At the r²SCAN+rVV10 level, Y6SnTe3Se2 (space group C2/m) shows a total DOS at the Fermi energy calculated with SOC of 0.41 per eV per atom.

At the DFT (r2SCAN) level, Ba2Cu2ZrS5 (space group C2/m) shows an average Ba Bader charge of 1.48 e, an average Cu Bader charge of 0.48 e, an average Zr Bader charge of 2.15 e and an average S Bader charge of -1.21 e.

At the DFT (r2SCAN) level, Ti8ON4 (space group P-4m2) shows a g(E_F) of 0.60 per eV per atom.

At the DFT (r2SCAN) level, Au3InSn2 (space group I4/mmm) (remark: elastically unstable) shows an elastic modulus c11 of 87.1 GPa, an elastic modulus c12 of 93.3 GPa, an elastic modulus c13 of 51.6 GPa, an elastic modulus c33 of 146 GPa, an elastic modulus c44 of -1.4 GPa and an elastic modulus c66 of 43.8 GPa.

At the DFT (r2SCAN) level, AuP2 (space group C2/c) shows a calculated E_gap with SO coupling of 0.00 eV.

According to r²SCAN+rVV10, Hg2CdSeS2 (space group Cmc2_1) has a B/G of 4.32, a speed of sound (longitudinal) of 3.35 km/s, a transverse sound velocity of 1.41 km/s, an average elastic wave velocity v_m of 1.59 km/s, a Debye temperature of 159 K and a minimum lattice thermal conductivity κ_min of 0.39 W/mK.

According to DFT (r2SCAN), Cu2Zn5 (space group C2/c) has an interband part of Im ε(ω) at a photon energy of 0.5 eV of 43, an interband part of Im ε(ω) at a photon energy of 0.75 eV of 11, an interband part of Im ε(ω) at a photon energy of 1 eV of 5.1, an interband part of Im ε(ω) at a photon energy of 1.25 eV of 3.3, an interband part of Im ε(ω) at a photon energy of 1.5 eV of 3.4 and an interband part of Im ε(ω) at a photon energy of 2 eV of 11.

According to r²SCAN+rVV10, alpha-lithium amidoborane (LiBNH5) has a ΔE_f of -0.45 eV/atom.